Q: What does r2SCAN+U give for LiMgCr3VO8 (R3m)?
A: The formation energy per atom is -2.52 eV atom⁻¹.

Q: What does r²SCAN give for LiZr2TaN4 (P4/mmm)?
A: The formation energy per atom is -1.57 eV atom⁻¹.

Q: What does r²SCAN give for KW19N30 (P-6)?
A: The formation energy per atom is -0.49 eV atom⁻¹.

Task: estimate the r²SCAN result for BaAlAsO (Cmcm).
Answer: formation energy per atom -2.01 eV atom⁻¹

Task: estimate the r²SCAN result for Na2SrBr4 (Pbam).
Answer: formation energy per atom -2.03 eV atom⁻¹

Q: What does r2SCAN+rVV10 give for Ni2IrPt2AgAu (Cmmm)?
A: The formation energy per atom is -0.02 eV atom⁻¹.

Q: What does HSEsol give for ThGeO4 (I41/amd)?
A: The formation energy per atom is -2.96 eV atom⁻¹.

Task: estimate the r²SCAN result for Li2CrO4 (dilithium chromate) (Fd-3m).
Answer: formation energy per atom -2.12 eV atom⁻¹
When Li2CrO4 (R-3) is measured, the formation enthalpy is -331.9 kcal/mol (298 K).

Task: estimate the r2SCAN+U+rVV10 result for V2O5 (vanadia) (C2/m).
Answer: formation energy per atom -2.22 eV atom⁻¹
Measurements on V2O5 (Pmmn) find a formation enthalpy of -373 kcal/mol (298 K).

Q: What does r²SCAN give for LaNiGe (P4/nmm)?
A: The formation energy per atom is -0.71 eV atom⁻¹.

Task: estimate the r²SCAN result for Be2SiO4 (beryllium orthosilicate) (I-42d).
Answer: formation energy per atom -2.94 eV atom⁻¹
Measurements on Be2SiO4 (phenakite, R-3) find a formation enthalpy of -2145.6 kJ/mol (298.15 K).

Task: estimate the r²SCAN result for Hf2TaGe2 (P4/mbm).
Answer: formation energy per atom -0.70 eV atom⁻¹